Simulation summary

the vanadium chromium aluminum carbide VCrAlC [P63mc, No. 186] was studied in r²SCAN, where its electric field gradient Vzz at V equals 1.01 ×10²¹ V/m², its V quadrupolar asymmetry parameter ηQ equals 0.91, its V quadrupolar coupling magnitude equals 1.27 MHz, its max. NQR freq. (V) equals 0.247 MHz, its electric field gradient Vzz at Cr equals -0.85 ×10²¹ V/m² and its Cr quadrupolar asymmetry parameter ηQ equals 0.71. Within r²SCAN, Na2SiN2 [Ibam, No. 72] is found to have an electric field gradient Vzz at N of 1.96 ×10²¹ V/m², a N quadrupolar asymmetry parameter ηQ of 0.36, a N quadrupolar coupling magnitude of 0.967 MHz and a max. NQR freq. (N) of 0.811 MHz.